Computed values

Q: What does AM05 give for Cu4Ge2Te5Se in P1 (remark: doubtful: it includes the strain energy of another functional's geometry)?
A: The alloy formation enthalpy from the Cmc21 parent compounds Cu<sub>2</sub>GeSe<sub>3</sub> and Cu<sub>2</sub>GeTe<sub>3</sub> is 4.183 meV per atom.